Calculated properties

Formula  Symmetry  Case  Theory  Remark  Result
tantalum monophosphide (TaP)  I4_1md, #109  -3.6% strain along [001], no Poisson relaxation  HISS+SOC  -  strain-induced change in total energy 21.39 meV per atom; uniaxial stress σ (positive in tension) -12.88 GPa
sphalerite (zinc monosulfide)  -  uniaxially strained by +3% along [110]  r²SCAN  -  strain-induced change in total energy 5.026 meV per atom; uniaxial stress σ (positive in tension) 2.771 GPa
HfCu2  P6/mmm, #191  under biaxial strain of +2.25% in the (0001) plane  LDA  doubtful  strain-induced change in total energy 10.94 meV per atom
Sn3O4  P21/c  +3.6% biaxial strain in the (100) plane, other dimensions held  r2SCAN+rVV10  -  strain-induced change in total energy 21.78 meV per atom; mean in-plane normal stress in the tension-positive convention 5.473 GPa
gallium mononitride (GaN)  R3m, #160  under biaxial strain of +1.6% in the (0001) plane  r²SCAN  -  strain-induced change in total energy 8.043 meV per atom; mean in-plane normal stress in the tension-positive convention 6.897 GPa
Cd2Zn3Se3Te2  R3m, #160  under biaxial strain of -1% in the (11-20) plane  PET-OMat-S (machine-learned potential)  -  strain-induced change in total energy 1.477 meV per atom; mean in-plane normal stress in the tension-positive convention -0.844 GPa
orthorhombic indium orthovanadate  -  +0.75% shear, axes [010] and [001]  SCAN+rVV10  -  strain-induced change in total energy 0.115 meV per atom; shear stress σ_s 0.335 GPa
MoPt2-type VPt2  Immm  -0.75% biaxial strain in the (010) plane  PET-OMAD-S (machine-learned potential)  -  strain-induced change in total energy 1.618 meV per atom; mean in-plane normal stress in the tension-positive convention -2.415 GPa
SrHOI  P6_3mc, #186  -3% biaxial (0001) strain at constant perpendicular cell length  r²SCAN  -  strain-induced change in total energy 12.11 meV per atom; mean in-plane normal stress in the tension-positive convention -3.038 GPa
Mg2ScPd2  C2/m, #12  uniaxially strained by -0.8% along [001]  HSE06  -  strain-induced change in total energy 0.177 meV per atom; uniaxial stress σ (positive in tension) -0.283 GPa
HgMg3Se3Te  P3m1, #156  under biaxial strain of +2.4% in the (11-20) plane  SOGGA  -  strain-induced change in total energy 5.792 meV per atom; mean in-plane normal stress in the tension-positive convention 1.432 GPa
InAl2P3  I-4m2, #119  uniaxially strained by +2% along [001]  PET-OMat-S (machine-learned potential)  -  strain-induced change in total energy 2.064 meV per atom; uniaxial stress σ (positive in tension) 1.522 GPa